Computed values

free-standing HfO2 slab (parent phase: monoclinic P21/c, orientation: (100), cation layers: 4), adsorbate-free; one-shot HSE06 on r2SCAN+rVV10 orbitals and geometries (remark: not checked against measurements); surface energy (mean of both faces): 1.82 J/m2; energy relative to the bulk monoclinic (P21/c) phase: 772.8 meV per cation
isolated slab with 6 metal-atom layers built from bulk ferroelectric Pca21 Hf0.5Zr0.5O2 in the (001) orientation, P along c, Hf and Zr ordered on alternate planes, 1×2 in-plane supercell, transfer of 1 O²⁻ per 53 Å² from the negative side to the positive side; one-shot HSE06 on r2SCAN+rVV10 orbitals and geometries (remark: not checked against measurements; it may have no barrier to the lower form; only metastable); surface energy (mean of both faces): 1.79 J/m2; energy relative to the bulk monoclinic (P21/c) phase: 558.2 meV per cation